Simulation summary

| Compound | Space group | System | Method | Remark | Result |
|---|---|---|---|---|---|
| LaMnN2 (lanthanum manganese nitride) | C2, #5 | - | DFT (r2SCAN) | - | ΔHf -1.13 eV per atom |
| wurtzite GaSb | P63mc | - | r2SCAN+rVV10 | - | √⟨u²⟩ per Cartesian component for Ga at 298 K 0.111 Å; √⟨u²⟩ per Cartesian component for Sb at 298 K 0.104 Å |
| amorphous Al54Si36La10 oxide | - | - | r2SCAN+U with HSE06's shift | a learned potential made the glass | calculated optical band gap (Tauc) 6.234 eV; refractive index (633 nm) 1.636 |
| YInTe2 (yttrium indium telluride) | Amm2, #38 | - | r2SCAN+rVV10 shifted to the HSE06 gap | - | threshold energy for direct absorption of 10 per micrometer 0.98 eV |
| TlLaHgTe3 (thallium lanthanum mercury telluride) | Cmcm, #63 | - | r2SCAN+rVV10 | - | Vzz at the Hg nucleus -11.7 ×10²¹ V/m²; Hg quadrupolar asymmetry parameter ηQ 0.50; magnitude of the Hg quadrupole coupling constant 109 MHz; highest nuclear quadrupole resonance frequency of mercury 56.7 MHz |
| intermetallic Ce5AgSn3 | P6_3/mcm, #193 | - | DFT (r2SCAN) | - | Vzz at the Sn nucleus -3.47 ×10²¹ V/m²; Sn quadrupolar asymmetry parameter ηQ 0.19 |
| a-Sc2O3/GaN stack | - | - | DFT (r2SCAN) | a learned potential made the glass | density of the insulating layer 3.718 g/cm^3; electronic dielectric constant of the gate insulator 4.258 |
| Fd-3m La2Hf2O7(110) on Fm-3m PbTe(110) | - | - | r2SCAN+rVV10 with HSE06 band edges | this method missed its lab check | ΔEc (La2Hf2O7 relative to PbTe) 1.83 eV |
| intermetallic Y3Au2In2 | Cmmm, #65 | - | DFT (r2SCAN) | - | Vzz at the Au nucleus 37.6 ×10²¹ V/m²; Au quadrupolar asymmetry parameter ηQ 0.26; magnitude of the Au quadrupole coupling constant 498 MHz; highest nuclear quadrupole resonance frequency of gold 252 MHz |
| Hf5Fe4Ir | P4/mmm | - | r2SCAN + SOC | - | magnetocrystalline anisotropy constant 0.55 MJ/m³; magnetic anisotropy energy (MAE) 0.14 meV per magnetic atom |
| o-hafnia | Pca2_1, #29 | Ru(Hf) | r2SCAN with HSE06 band edges | - | PL FWHM (300 K, electron capture, initial charge 0) 0.62 eV |
| intermetallic Mn2Cu2Al3 | Cmmm, #65 | - | r2SCAN + SOC | - | magnetocrystalline anisotropy constant 0.069 MJ/m³; magnetic anisotropy energy (MAE) 0.021 meV per magnetic atom |